Q: What does DFT-r2SCAN give for MgMoRh6 in P4/mmm?
A: The size of the Mo NMR quadrupolar coupling CQ is 0.148 MHz and the highest-frequency Mo NQR line is 0.044 MHz.